First-principles data

According to HSE06, wurtzite-structure Al₀.₇₅Sc₀.₂₅N containing 2.08 at.% calcium and 2.08 at.% hafnium relative to total cations (fully relaxed, single Al₃₄Sc₁₂HfCaN₄₈ SQS) (remark: the same calculation in r2SCAN+rVV10 missed its lab check) has a k_t² of 16.3 %.
According to spin-polarized r²SCAN+rVV10 on geometries relaxed without spin, a hexagonal wurtzite AlN(0001) slab between the Ti-terminated (111) surfaces of two TiN electrodes shorted together (thickness 12 cation planes, B1-TiN strained in plane to the ferroelectric, atomically sharp interfaces, monodomain) (remark: the same calculation in r2SCAN+rVV10 missed its lab check; sensitive to spin; includes any change in the interface's bonding) has a ferroelectric modulation of the electron barrier height (polarisation away from minus towards the electrode) of -0.20 eV.
At the r²SCAN with HSE06 band edges level, Ga-site Al in gallium monoarsenide (under the most favourable growth conditions for the dopant, Δμ_Al = -0.34 eV and Δμ_Ga = 0 eV relative to the elemental phases) (remark: not checked against measurements) shows an E_f(q = 0, E_F = E_VBM) of 0.03 eV and an E_form (E_F at midgap) of 0.03 eV.
At the ωB97M(2)//PBE0-D3(BJ) level, the gas-phase reaction LaH3 + NH3 → LaH2(NH2) + H2 (remark: not checked against measurements; the reactants first form a complex; the barrier from the reactants' complex may be much higher) shows an enthalpy of activation at 298 K (one step, relative to separated reactants) of -61.9 kJ mol⁻¹.
According to HSE06 on r²SCAN geometries, an O atom (bonded to 1 In, 2 Ga and 1 Zn; 3.20 Å from the defect) at an O vacancy (charge +2; the missing O was bonded to 1 In, 1 Ga and 1 Zn; nearest metals Ga at 2.3 Å, In at 2.5 Å, Zn at 2.7 Å, Ga at 2.7 Å and Ga at 3.2 Å) in amorphous InGaZnO4 (remark: such values missed their lab check; a learned potential made the glass) has a ¹⁷O QCC (C_Q) of 1.44 MHz.
According to LDA, antipolar orthorhombic (Pbca) ZrO2 with Lu on 6.25% of the cation sites and compensating vacancies on 1.56% of the O sites (stress-free, one quasi-random Zr30Lu2O63 cell) (remark: not checked against measurements) has a theoretical energy gap (counting any defect levels) of 3.35 eV.
According to HSE06, the molecular O₂ interstitial defect in amorphous InGaO (In/Ga = 3/1) (relative to O₂ gas with E_F at the conduction band minimum, for a void-adjacent site whose q = 0 configuration is triplet O₂ with neither O metal-bound) (remark: a learned potential made the glass; not checked against measurements, and a related check on crystals missed; without dispersion; one site in one model) has an E_form, charge state 0 of 1.42 eV, an E_form, charge state -1 of 1.03 eV and an E_form, charge state -2 of 0.74 eV.
At the transition-state theory on RPBE//r²SCAN+rVV10 level, the reaction H* + H* → H2(g) (recombinative desorption) at two bonded surface atoms (Ga-H and N-H) on otherwise clean GaN(10-10), with one In atom in the nearest like top site that isn't bonded to the site (1.32 nm² simulation cell) (remark: r2SCAN+rVV10 missed its lab check on barriers) shows a base-10 logarithm of the barrier-crossing rate constant in s⁻¹ at 700 °C of 1.7, a base-10 logarithm of the barrier-crossing rate constant in s⁻¹ at 900 °C of 3.7 and a base-10 logarithm of the barrier-crossing rate constant in s⁻¹ at 1100 °C of 5.1.
At the r²SCAN+rVV10 level, the reaction Si-O + H2O → Si-OH + H-O of one molecule with one Si-O bond in amorphous SiO_x network with stoichiometry x = 1.5 (represented by Si₄₄O₆₆) (scission of a representative 1.6 Å bond, with 4 O around the attacked silicon and 2 Si subtending 156° at the leaving oxygen) (remark: the glass is a bond-switching model; the attacked bond doesn't fully break; a higher saddle may lie on the way) shows a ZPE(TS) − ZPE(free gas) − ZPE(empty glass) of 0.01 eV.
At the r2SCAN level, a Ga atom (bonded to 4 O; 3.81 Å from the defect) at an O vacancy holding one H (charge -1; as H on metal; the missing O was bonded to 4 In; nearest metals In at 1.9 Å, In at 2.0 Å, In at 2.3 Å, In at 2.3 Å and Ga at 3.5 Å) in amorphous In-Ga-Zn oxide (In:Ga:Zn = 3:1:2) (remark: such values missed their lab check; a learned potential made the glass; metals trap two of the electrons, and in HSE06 such forms are almost never as stable as charge +1) shows a gallium-71 quadrupolar coupling C_Q of 14.2 MHz and an electric field gradient asymmetry parameter of 0.82.
According to B2GP-PLYP-D3(BJ)//ωB97X-D3(BJ), the gas-phase dissociation Ni(CO)2(PMe3) → Ni(CO)(PMe3) + CO (remark: not checked against measurements) has a dissociation energy at 0 K of 1.81 eV.
According to r²SCAN on r²SCAN+rVV10 geometries, a surface Hf atom (bonded to 6 O, and to F of the adsorbate; 0.8 Å below the adsorbate-free surface's top heavy atom) beside intact adsorbed MoF6 on clean m-HfO₂(1̄11) (surface coverage 0.76 nm⁻²) (remark: at best metastable, as a reacted form is lower) has a Bader atomic charge q(Hf) in the electronic ground state of 2.63 e and a Bader charge on Hf in the core-hole state, including the charge of the hole of 2.80 e.